Computed values

## IGZO (InGaZnO4) in P2/m, W at the In position, Ga and Zn ordered in rows, charge +1, spin 1, on the In site with 6 O at a mean 2.19 Å, about C2h symmetry, nucleus: W with 6 O at 2.02 to 2.13 Å, part of the defect and with the most spin
DFT-HSE06 results
remark: transition-metal guests' couplings missed their lab check; sensitive to the k-mesh; rough, as it's sensitive to the k-mesh; the orbital term is left out, and may be large; the isotropic part lacks core polarization; in a test radical the isotropic part was over 25% off the all-electron value
axial part b of the tungsten-183 hyperfine interaction (A∥ = a_iso + 2b): 16.6 MHz